With PBE0-D3(BJ)//ωB97X-D3(BJ), we obtain for gaseous TaOI (name: iodooxotantalum) (remark: not checked against measurements; a ground state's spin is unsure; lacks much of the ion's spin-orbit lowering) an AEA of 1.78 eV.
Calculations on gaseous NbO(OiPr)2 (name: diisopropoxooxoniobium) with ωB97M-V//ωB97X-D3(BJ) (remark: not checked against measurements) yield an AEA of 0.92 eV.
With PBE0-D3(BJ)//ωB97X-D3(BJ), we obtain for gaseous TiH4 (name: titanium tetrahydride) an AEA of 1.72 eV.
With ωB97M-V//ωB97X-D3(BJ), we obtain for gaseous HfH4 (name: hafnium tetrahydride) an AEA of 0.50 eV.